- Sn2CGe (space group P-4m2): PBE cell volume per atom 22 Å³ per atom
- Sb (space group P63/mmc): PBE+D3(BJ) (remark: doubtful) density of states N(E) averaged over approximately EF ± 0.2 eV 0.441 states/eV per atom
- ordered Ge0.75Si0.25 (space group R-3m), under biaxial strain of +1.5% in the (0001) plane: HSEsol (remark: doubtful: the step to a band edge, which was taken from another method's bands, may not hold here) theoretical band gap 0.5 eV
- PbSi3 (space group C2/m): r²SCAN mass per unit volume 5.006 g/cm^3, mean nearest-neighbour (NN) spacing 2.418 Å, cell parameter a 13.44 Å, b lattice parameter 4.076 Å, c-axis lattice parameter 7.155 Å, lattice parameter β (conventional cell) 99.50 degrees